a-In-Zn-O (cation ratio In:Zn = 1:2), O atom (neighbours Zn at 1.94 Å (which has 4 O), Zn at 1.97 Å (3 O), Zn at 2.07 Å (4 O), Zn at 2.17 Å (5 O); 2.73 Å from the defect) at an O vacancy (charge +2; the missing O was bonded to 1 In and 3 Zn; nearest metals Zn at 2.0 Å, Zn at 2.2 Å, In at 2.4 Å, Zn at 2.7 Å and Zn at 3.3 Å) / HSE06 ΔSCF on r2SCAN geometries (remark: not checked against measurements; a learned potential made the glass; includes a lasting rearrangement of the glass; without the cell's charged background, about 0.2 eV higher per unit of positive charge) / O 1s core-level binding energy shift relative to the O average in the defect-free film: 0.11 eV